Calculated properties

* Si (elemental silicon), Fe_{Si}, charge -1, spin 5/2, about Td symmetry, nucleus: Si with 3 Si at 2.34 Å and 1 Fe at 2.39 Å, 2.39 Å from the atom with the most spin, mean of 4 alike: r²SCAN on HSE06 geometries atomic spin population (Voronoi partitioning) 0.136 electrons
* baddeleyite-type hafnium(IV) oxide, Taᵢ, charge -2, spin 1/2, about C1 symmetry, nucleus: Hf with 7 O at 2.11 to 2.27 Å, 3.23 Å from the atom with the most spin: DD-PBE0 on HSE06 geometries (remark: this charge is never the stable one) atomic spin population (Voronoi partitioning) 0.092 electrons
* 4H-carborundum, P_{Si}–V_{Si}, 4H polytype, charge -2, spin 1/2, on the hexagonal site of Si and the quasi-cubic site of Si, about C1 symmetry, nucleus: Si with 4 C at 1.83 to 1.91 Å, 1.83 Å from the atom with the most spin, the lower in isotropic coupling's size of 2 such: r²SCAN on HSE06 geometries atomic spin population (Voronoi partitioning) 0.002 electrons
* α-quartz SiO2 (P3221), C on Si's site next to interstitial Cu, charge +2, spin 1/2, about C1 symmetry, nucleus: Cu with 3 O at 1.80 to 2.14 Å and 1 Si at 2.61 Å, part of the defect and with the most spin: r²SCAN on HSE06 geometries atomic spin population (Voronoi partitioning) 0.664 electrons